| formula | space group | case | method | remark | result | experiment |
|---|---|---|---|---|---|---|
| RuCo₃ | C2/m | in the unit cell of FeCo₃ | DFT (LDA) | - | average DOS within approximately ±0.2 eV of the Fermi level 1.533 states/eV per atom; mean Fermi velocity ⟨vF⟩ 2.709 10⁵ m/s; spin polarization near the Fermi level -5.77 %; largest atomic spin magnetic moment 0.756 μ_B | - |
| MnFe₂Ni₃ | Pmmm | (100) biaxial strain, ε = -1.2% | DFT-PBEsol | - | average DOS within approximately ±0.2 eV of the Fermi level 1.087 states/eV per atom; spin polarization near the Fermi level 27.44 %; largest atomic spin magnetic moment 2.380 μ_B; strain energy Es 3.670 meV per atom; average in-plane stress (tensile positive) -4.966 GPa | - |
| Ti₃Co₃Ge₂Si | P6̄2m | (0001)-plane biaxial strain: +1%, cell clamped out of plane | DFT-PBE | doubtful: the average over energy may be far from the value at the Fermi level itself, and can even change the other way | average DOS within approximately ±0.2 eV of the Fermi level 0.868 states/eV per atom | - |
| VZrCN | R3m | - | revTPSS | - | average DOS within approximately ±0.2 eV of the Fermi level 0.449 states/eV per atom; mean Fermi velocity ⟨vF⟩ 4.012 10⁵ m/s | - |
| rock salt HfN | Fm3̄m | at 6 GPa | DFT-PBEsol | - | average DOS within approximately ±0.2 eV of the Fermi level 0.293 states/eV per atom; mean Fermi velocity ⟨vF⟩ 11.21 10⁵ m/s | - |
| W₃Ta₅ | P2/m | - | DFT (LDA) | - | average DOS within approximately ±0.2 eV of the Fermi level 0.733 states/eV per atom | - |
| Mo₂Ru₂CN₃ | P3m1 | - | PW91 | - | average DOS within approximately ±0.2 eV of the Fermi level 0.840 states/eV per atom | - |
| Sn₂SbTaO₆ | P4/mmm | at 8 GPa | DFT-PBE | - | average DOS within approximately ±0.2 eV of the Fermi level 0.229 states/eV per atom | - |
| GaAs | P6₃/mmc | - | DFT-r2SCAN | - | average DOS within approximately ±0.2 eV of the Fermi level 0.388 states/eV per atom; mean Fermi velocity ⟨vF⟩ 8.129 10⁵ m/s; modulus of rigidity (Hill average) 18.92 GPa; Hill-averaged Young's modulus 52.60 GPa; E − EZB 453.4 meV per atom; Poisson's ratio (Voigt–Reuss–Hill average) 0.390 | GaAs (F-43m): Poisson's ratio 0.25; GaAs (phase not stated): shear modulus 46.6 GPa (isotropic average); GaAs (zincblende, F-43m): Young's modulus 120 GPa |
| Au3Mg | Pm-3m | - | DFT-r2SCAN | - | average DOS within approximately ±0.2 eV of the Fermi level 0.305 states/eV per atom; mean Fermi velocity ⟨vF⟩ 11.21 10⁵ m/s | - |
| TaVRe₂ | P2/m | - | DFT-PBE | - | average DOS within approximately ±0.2 eV of the Fermi level 0.581 states/eV per atom; mean Fermi velocity ⟨vF⟩ 5.431 10⁵ m/s | - |
| SnCdSTe | R3m | - | revPBE+U | doubtful | average DOS within approximately ±0.2 eV of the Fermi level 0.073 states/eV per atom | - |